Relaxed structures from a DFT study of interstitial Ga at the 90° Shockley partial in Si (Fd-3m)

They can include metastable forms and reference structures, such as a clean host or a free molecule. Learned potentials proposed many of the starting structures, and made any amorphous part.

The defect in the dipole's cell (GaSi576, charge -1), relaxed in r2SCAN:
577
Lattice="18.8433 -18.9121 -0.0004 21.0148 18.9121 -0.0003 0 0 15.3992" pbc="T T T"
Si 16.456 -12.992 0.029
Si 23.084 -12.995 0.045
Si 18.67 -12.207 0.031
Si 25.254 -12.161 0.044
Si 11.921 -9.867 0.019
Si 18.631 -9.847 -0.001
Si 25.217 -9.83 0.004
Si 7.476 -6.669 0.042
Si 9.703 -5.796 0.041
Si 35.352 2.767 0.043
Si 30.727 3.278 0.028
Si 30.717 5.729 0.026
Si 32.942 6.641 0.025
Si 26.254 9.047 0.008
Si 28.496 9.841 0.025
Si 21.754 12.209 0.019
Si 17.335 13.01 0.005
Si 23.971 12.993 0.036
Si 17.24 15.363 0.028
Si 19.419 16.166 0.05
Si 21.015 -16.154 0.081
Si 16.556 -15.353 0.055
Si 9.695 -3.379 0.063
Si 5.073 -2.753 0.092
Si 37.93 -0.389 0.103
Si 35.653 0.407 0.084
Si 8.65 2.9 0.129
Si 4.346 3.566 0.093
Si 23.877 15.353 0.067
Si 4.755 -0.395 0.241
Si 2.504 0.402 0.157
Si 9.099 0.622 0.526
Ga 30.813 -0.099 1.281
Si 11.361 0.633 1.431
Si 15.729 -0.396 1.713
Si 13.141 -3.478 1.83
Si 15.438 -2.743 1.836
Si 22.335 -0.387 1.85
Si 17.986 0.396 1.794
Si 18.275 2.745 1.837
Si 11.776 2.916 1.791
Si 13.989 3.603 1.815
Si 21.937 -9.851 1.928
Si 15.292 -9.839 1.923
Si 28.52 -9.787 1.883
Si 17.521 -9.056 1.919
Si 10.81 -9.039 1.948
Si 24.13 -9.047 1.925
Si 30.73 -6.773 1.883
Si 17.548 -6.694 1.887
Si 24.137 -6.708 1.899
Si 13.078 -5.86 1.88
Si 19.777 -5.904 1.89
Si 26.337 -5.944 1.885
Si 32.878 -5.873 1.889
Si 26.382 -3.613 1.875
Si 19.875 -3.546 1.863
Si 32.787 -3.501 1.879
Si 28.587 -2.917 1.88
Si 22.105 -2.742 1.875
Si 28.624 -0.587 1.873
Si 24.569 0.407 1.862
Si 24.941 2.746 1.883
Si 20.511 3.549 1.862
Si 27.248 3.475 1.894
Si 14.051 5.942 1.853
Si 20.626 5.908 1.883
Si 27.328 5.852 1.915
Si 29.597 6.596 1.944
Si 16.255 6.715 1.867
Si 22.861 6.697 1.9
Si 9.688 6.808 1.872
Si 29.61 9.008 1.947
Si 16.274 9.062 1.889
Si 22.897 9.06 1.92
Si 11.905 9.822 1.88
Si 25.13 9.84 1.935
Si 18.474 9.86 1.906
Si 18.437 12.215 1.926
Si 20.638 13.004 1.943
Si 17.699 -16.144 1.985
Si 19.896 -15.353 1.996
Si 13.097 -13.008 1.955
Si 19.787 -12.998 1.961
Si 15.323 -12.207 1.951
Si 21.983 -12.203 1.963
Si 10.823 -6.632 1.954
Si 6.321 -5.895 1.97
Si 6.251 -3.521 2.004
Si 34.975 -2.752 1.955
Si 8.469 -2.653 2.022
Si 39.026 0.408 2.022
Si 31.966 2.697 2.045
Si 5.448 2.769 2.027
Si 34.195 3.54 1.972
Si 7.573 3.665 2.041
Si 7.512 5.997 1.975
Si 25.108 12.211 1.957
Si 20.539 15.36 1.97
Si 22.737 16.149 1.993
Si 1.421 -0.402 2.058
Si 34.67 -0.407 2.067
Si 5.826 0.422 2.187
Si 8.099 -0.313 2.382
Si 32.546 0.489 2.649
Si 12.369 -0.304 3.428
Si 14.658 0.408 3.611
Si 12.02 -2.648 3.744
Si 19.048 -0.4 3.737
Si 14.992 2.752 3.733
Si 10.775 3.765 3.741
Si 18.635 -9.844 3.849
Si 14.163 -9.054 3.845
Si 20.847 -9.051 3.849
Si 27.42 -9.042 3.813
Si 14.189 -6.673 3.811
Si 20.87 -6.694 3.82
Si 27.416 -6.722 3.809
Si 29.636 -6.041 3.803
Si 16.442 -5.905 3.807
Si 23.081 -5.892 3.823
Si 29.633 -3.736 3.801
Si 16.537 -3.542 3.771
Si 23.172 -3.538 3.804
Si 18.795 -2.753 3.785
Si 25.388 -2.751 3.803
Si 25.59 -0.395 3.806
Si 27.818 0.342 3.82
Si 21.293 0.409 3.78
Si 28.345 2.665 3.834
Si 21.592 2.759 3.792
Si 17.213 3.544 3.762
Si 23.855 3.547 3.813
Si 17.319 5.902 3.788
Si 23.964 5.908 3.827
Si 10.781 6.071 3.784
Si 19.535 6.701 3.808
Si 26.222 6.668 3.844
Si 12.998 6.751 3.783
Si 12.999 9.073 3.803
Si 19.569 9.059 3.827
Si 21.786 9.849 3.845
Si 15.186 9.875 3.801
Si 15.145 12.222 3.807
Si 21.019 -16.152 3.926
Si 16.563 -15.35 3.906
Si 16.462 -12.991 3.879
Si 23.088 -12.99 3.893
Si 18.675 -12.203 3.881
Si 25.258 -12.154 3.893
Si 11.924 -9.86 3.873
Si 25.224 -9.821 3.854
Si 7.475 -6.667 3.89
Si 9.703 -5.795 3.889
Si 9.694 -3.378 3.912
Si 5.075 -2.753 3.938
Si 31.759 -2.836 3.89
Si 35.367 2.755 3.902
Si 30.703 3.376 3.926
Si 4.349 3.569 3.94
Si 30.703 5.789 3.896
Si 32.943 6.653 3.882
Si 26.253 9.048 3.859
Si 28.495 9.844 3.873
Si 21.755 12.209 3.865
Si 17.336 13.01 3.851
Si 23.972 12.993 3.883
Si 17.239 15.36 3.878
Si 23.879 15.353 3.912
Si 19.423 16.161 3.895
Si 37.997 -0.39 3.964
Si 2.51 0.403 3.986
Si 35.752 0.403 3.97
Si 8.65 2.901 3.979
Si 4.759 -0.394 4.078
Si 31.323 -0.578 4.384
Si 9.097 0.622 4.375
Si 11.358 0.633 5.28
Si 29.09 -0.582 5.523
Si 15.727 -0.394 5.567
Si 11.775 2.915 5.641
Si 28.52 -9.788 5.734
Si 30.733 -6.769 5.734
Si 17.551 -6.692 5.738
Si 24.163 -6.686 5.748
Si 13.078 -5.856 5.73
Si 19.782 -5.9 5.742
Si 26.368 -5.91 5.734
Si 26.431 -3.57 5.725
Si 13.139 -3.475 5.68
Si 19.884 -3.542 5.716
Si 28.651 -2.879 5.716
Si 15.436 -2.741 5.687
Si 22.117 -2.737 5.729
Si 22.359 -0.384 5.716
Si 17.984 0.398 5.651
Si 24.602 0.409 5.747
Si 18.275 2.747 5.688
Si 24.954 2.751 5.741
Si 13.987 3.604 5.665
Si 20.511 3.551 5.716
Si 14.051 5.943 5.702
Si 20.626 5.91 5.734
Si 16.253 6.72 5.709
Si 9.687 6.808 5.721
Si 16.273 9.068 5.724
Si 11.902 9.825 5.729
Si 17.719 -16.139 5.831
Si 19.91 -15.344 5.843
Si 13.099 -13.02 5.806
Si 19.798 -12.989 5.81
Si 15.324 -12.209 5.799
Si 21.992 -12.193 5.812
Si 15.294 -9.84 5.773
Si 21.95 -9.839 5.777
Si 17.524 -9.055 5.769
Si 10.811 -9.03 5.8
Si 24.144 -9.03 5.775
Si 10.823 -6.625 5.804
Si 32.917 -5.966 5.76
Si 6.319 -5.893 5.819
Si 32.864 -3.638 5.784
Si 35.001 -2.756 5.813
Si 31.971 2.649 5.848
Si 27.259 3.487 5.77
Si 34.191 3.521 5.82
Si 27.33 5.864 5.777
Si 7.511 5.997 5.824
Si 29.59 6.633 5.811
Si 22.86 6.698 5.753
Si 29.605 9.033 5.805
Si 22.896 9.061 5.77
Si 25.13 9.84 5.787
Si 18.476 9.857 5.752
Si 18.441 12.209 5.771
Si 25.108 12.211 5.807
Si 20.642 13 5.79
Si 20.544 15.354 5.814
Si 22.743 16.148 5.839
Si 6.25 -3.52 5.853
Si 8.468 -2.652 5.871
Si 1.467 -0.399 5.905
Si 34.692 -0.401 5.91
Si 39.097 0.419 5.864
Si 5.446 2.769 5.876
Si 7.571 3.665 5.89
Si 5.819 0.421 6.035
Si 32.424 0.319 6.143
Si 8.094 -0.313 6.23
Si 12.363 -0.303 7.277
Si 14.65 0.409 7.46
Si 16.537 -3.539 7.619
Si 18.795 -2.749 7.633
Si 25.429 -2.721 7.648
Si 12.017 -2.647 7.595
Si 19.056 -0.397 7.59
Si 25.794 -0.381 7.604
Si 28.148 0.275 7.594
Si 21.307 0.409 7.636
Si 14.989 2.754 7.583
Si 21.597 2.76 7.644
Si 17.209 3.547 7.609
Si 10.773 3.763 7.591
Si 17.317 5.905 7.633
Si 10.779 6.068 7.633
Si 12.996 6.75 7.632
Si 16.582 -15.341 7.749
Si 16.472 -12.983 7.726
Si 23.091 -12.987 7.743
Si 18.684 -12.195 7.729
Si 25.261 -12.15 7.743
Si 11.93 -9.852 7.721
Si 18.643 -9.836 7.698
Si 25.229 -9.816 7.703
Si 14.168 -9.048 7.693
Si 20.856 -9.042 7.697
Si 27.423 -9.034 7.662
Si 7.471 -6.659 7.743
Si 14.192 -6.668 7.659
Si 20.884 -6.684 7.668
Si 27.426 -6.713 7.66
Si 29.643 -6.024 7.655
Si 16.444 -5.902 7.656
Si 23.099 -5.878 7.67
Si 9.701 -5.791 7.741
Si 29.661 -3.716 7.653
Si 23.206 -3.522 7.65
Si 31.808 -2.874 7.722
Si 28.41 2.643 7.671
Si 35.393 2.762 7.743
Si 30.743 3.386 7.739
Si 23.861 3.546 7.667
Si 30.724 5.796 7.731
Si 23.964 5.909 7.681
Si 19.534 6.702 7.657
Si 26.221 6.67 7.702
Si 32.956 6.663 7.728
Si 12.999 9.071 7.652
Si 19.568 9.059 7.677
Si 26.252 9.051 7.715
Si 15.2 9.838 7.661
Si 21.785 9.849 7.695
Si 28.49 9.857 7.729
Si 15.174 12.168 7.677
Si 21.756 12.208 7.715
Si 17.35 12.996 7.701
Si 23.973 12.993 7.733
Si 17.262 15.346 7.726
Si 19.441 16.157 7.743
Si 21.022 -16.15 7.778
Si 9.692 -3.375 7.763
Si 5.075 -2.753 7.789
Si 38.052 -0.388 7.778
Si 2.519 0.406 7.848
Si 35.837 0.418 7.765
Si 8.648 2.899 7.828
Si 4.352 3.572 7.791
Si 23.88 15.353 7.762
Si 4.764 -0.394 7.936
Si 31.378 -0.59 8.007
Si 9.09 0.62 8.227
Si 11.353 0.632 9.132
Si 15.72 -0.393 9.412
Si 13.139 -3.475 9.529
Si 15.435 -2.741 9.535
Si 29.278 -0.568 9.525
Si 22.428 -0.387 9.541
Si 17.973 0.403 9.492
Si 24.709 0.39 9.548
Si 18.27 2.752 9.536
Si 11.772 2.913 9.491
Si 13.985 3.602 9.515
Si 15.335 -12.2 9.646
Si 15.3 -9.832 9.621
Si 21.953 -9.835 9.626
Si 28.52 -9.79 9.581
Si 10.812 -9.03 9.647
Si 17.529 -9.049 9.617
Si 24.149 -9.023 9.624
Si 30.734 -6.77 9.583
Si 17.556 -6.688 9.584
Si 24.173 -6.676 9.597
Si 32.928 -5.99 9.605
Si 13.078 -5.856 9.579
Si 19.786 -5.896 9.586
Si 26.379 -5.89 9.583
Si 32.874 -3.668 9.625
Si 19.889 -3.537 9.557
Si 26.461 -3.544 9.574
Si 28.689 -2.847 9.578
Si 35.01 -2.771 9.648
Si 22.124 -2.734 9.565
Si 32.641 0.367 9.629
Si 24.978 2.74 9.583
Si 32.011 2.664 9.644
Si 27.286 3.454 9.603
Si 20.508 3.555 9.562
Si 27.342 5.841 9.619
Si 14.049 5.941 9.552
Si 20.622 5.913 9.584
Si 29.597 6.627 9.646
Si 16.257 6.704 9.564
Si 22.857 6.701 9.603
Si 9.687 6.805 9.57
Si 16.283 9.044 9.583
Si 29.607 9.029 9.65
Si 22.894 9.063 9.622
Si 11.902 9.824 9.578
Si 25.127 9.844 9.639
Si 18.479 9.852 9.605
Si 18.448 12.204 9.625
Si 20.646 12.999 9.643
Si 17.717 -16.139 9.682
Si 19.91 -15.344 9.695
Si 13.114 -13.007 9.652
Si 19.798 -12.988 9.66
Si 21.993 -12.19 9.662
Si 10.822 -6.626 9.653
Si 6.318 -5.892 9.675
Si 6.247 -3.519 9.707
Si 8.466 -2.652 9.723
Si 34.829 -0.404 9.686
Si 39.083 0.416 9.721
Si 5.445 2.768 9.728
Si 34.216 3.539 9.661
Si 7.571 3.664 9.741
Si 7.51 5.996 9.674
Si 25.105 12.214 9.66
Si 20.551 15.355 9.668
Si 22.747 16.149 9.692
Si 1.458 -0.399 9.761
Si 5.817 0.421 9.893
Si 8.092 -0.313 10.086
Si 12.363 -0.304 11.128
Si 31.423 -0.528 11.317
Si 14.652 0.409 11.311
Si 12.017 -2.648 11.446
Si 19.057 -0.397 11.415
Si 28.115 0.266 11.446
Si 21.308 0.408 11.44
Si 14.989 2.753 11.433
Si 10.773 3.762 11.441
Si 18.64 -9.839 11.547
Si 14.168 -9.05 11.541
Si 20.852 -9.046 11.546
Si 27.422 -9.038 11.508
Si 14.192 -6.669 11.508
Si 20.878 -6.688 11.515
Si 27.424 -6.717 11.505
Si 29.643 -6.026 11.508
Si 16.444 -5.902 11.503
Si 23.09 -5.884 11.516
Si 29.66 -3.719 11.51
Si 16.539 -3.539 11.465
Si 23.188 -3.528 11.491
Si 31.802 -2.844 11.516
Si 18.797 -2.75 11.475
Si 25.405 -2.732 11.488
Si 25.77 -0.389 11.492
Si 28.412 2.633 11.534
Si 21.597 2.759 11.482
Si 17.209 3.546 11.464
Si 23.862 3.543 11.499
Si 17.317 5.904 11.493
Si 23.967 5.905 11.523
Si 10.778 6.067 11.483
Si 12.995 6.749 11.483
Si 19.533 6.702 11.51
Si 26.226 6.663 11.539
Si 12.997 9.07 11.502
Si 19.567 9.06 11.532
Si 15.202 9.824 11.511
Si 21.783 9.851 11.548
Si 15.179 12.15 11.521
Si 21.017 -16.152 11.631
Si 16.577 -15.344 11.602
Si 16.469 -12.985 11.576
Si 23.088 -12.99 11.593
Si 18.68 -12.198 11.579
Si 25.259 -12.153 11.592
Si 11.93 -9.854 11.568
Si 25.226 -9.819 11.552
Si 7.474 -6.667 11.595
Si 9.702 -5.794 11.591
Si 9.692 -3.377 11.614
Si 5.072 -2.752 11.644
Si 38.034 -0.389 11.645
Si 35.812 0.414 11.635
Si 35.386 2.762 11.593
Si 30.747 3.37 11.555
Si 4.348 3.569 11.642
Si 30.726 5.782 11.561
Si 32.955 6.661 11.571
Si 26.254 9.046 11.559
Si 28.494 9.844 11.58
Si 21.754 12.21 11.571
Si 17.35 12.994 11.55
Si 23.97 12.995 11.587
Si 17.263 15.345 11.57
Si 23.876 15.355 11.618
Si 19.439 16.157 11.594
Si 2.5 0.403 11.71
Si 8.648 2.899 11.679
Si 4.752 -0.394 11.793
Si 9.093 0.621 12.078
Si 11.356 0.633 12.983
Si 32.494 0.371 13.188
Si 15.73 -0.395 13.259
Si 17.988 0.397 13.335
Si 11.774 2.915 13.341
Si 28.516 -9.791 13.43
Si 30.727 -6.775 13.434
Si 17.551 -6.692 13.434
Si 24.134 -6.716 13.446
Si 26.332 -5.957 13.43
Si 32.922 -5.999 13.434
Si 13.078 -5.859 13.429
Si 19.78 -5.901 13.435
Si 32.875 -3.68 13.413
Si 26.353 -3.633 13.415
Si 13.141 -3.477 13.379
Si 19.881 -3.543 13.406
Si 28.552 -2.973 13.422
Si 15.438 -2.742 13.384
Si 22.113 -2.739 13.412
Si 22.352 -0.386 13.373
Si 24.593 0.405 13.362
Si 18.275 2.746 13.385
Si 24.954 2.744 13.426
Si 20.512 3.549 13.408
Si 27.264 3.467 13.439
Si 13.987 3.603 13.365
Si 14.05 5.942 13.403
Si 20.626 5.909 13.432
Si 16.254 6.714 13.423
Si 22.86 6.697 13.448
Si 9.686 6.805 13.42
Si 16.275 9.06 13.448
Si 11.898 9.821 13.429
Si 17.704 -16.144 13.538
Si 19.899 -15.352 13.548
Si 13.102 -13.01 13.499
Si 19.788 -12.998 13.511
Si 15.326 -12.206 13.496
Si 21.983 -12.205 13.513
Si 21.936 -9.854 13.476
Si 15.295 -9.838 13.47
Si 17.524 -9.054 13.467
Si 24.128 -9.052 13.473
Si 10.811 -9.037 13.497
Si 10.823 -6.631 13.503
Si 6.319 -5.894 13.523
Si 34.999 -2.773 13.488
Si 28.915 -0.687 13.478
Si 34.693 -0.42 13.504
Si 31.982 2.664 13.47
Si 34.194 3.537 13.505
Si 27.335 5.846 13.464
Si 7.509 5.995 13.524
Si 29.603 6.593 13.496
Si 29.612 9.007 13.501
Si 22.896 9.06 13.47
Si 25.13 9.84 13.485
Si 18.475 9.857 13.459
Si 18.439 12.211 13.481
Si 25.107 12.211 13.508
Si 20.639 13.003 13.498
Si 20.54 15.359 13.525
Si 22.738 16.15 13.547
Si 6.248 -3.52 13.557
Si 8.467 -2.653 13.573
Si 1.432 -0.4 13.627
Si 39.043 0.41 13.597
Si 5.444 2.768 13.578
Si 7.57 3.664 13.591
Si 5.818 0.421 13.742
Si 8.093 -0.313 13.935
Si 31.038 -0.74 14.5
Si 12.37 -0.305 14.977
Si 14.66 0.407 15.159
Si 29.588 -3.76 15.348
Si 16.537 -3.543 15.316
Si 23.158 -3.546 15.349
Si 31.715 -2.879 15.251
Si 18.796 -2.754 15.328
Si 25.37 -2.764 15.345
Si 12.02 -2.648 15.295
Si 19.05 -0.4 15.275
Si 25.559 -0.407 15.31
Si 27.787 0.29 15.292
Si 21.296 0.408 15.305
Si 14.992 2.752 15.282
Si 21.592 2.758 15.335
Si 17.213 3.543 15.312
Si 10.774 3.766 15.291
Si 17.319 5.9 15.342
Si 10.78 6.071 15.333
Si 12.998 6.75 15.333
Si 14.161 -9.059 15.392
Si 20.843 -9.056 15.397
Si 27.412 -9.054 15.361
Si 14.188 -6.676 15.358
Si 20.864 -6.699 15.367
Si 27.4 -6.739 15.357
Si 29.618 -6.06 15.364
Si 16.441 -5.907 15.354
Si 23.073 -5.9 15.368
Si 28.345 2.616 15.369
Si 23.855 3.545 15.351
Si 23.965 5.907 15.373
Si 19.535 6.7 15.359
Si 26.223 6.668 15.387
Si 12.998 9.071 15.352
Si 19.568 9.059 15.381
Si 21.785 9.849 15.396
Si 15.189 9.864 15.373
Si 15.15 12.205 15.391
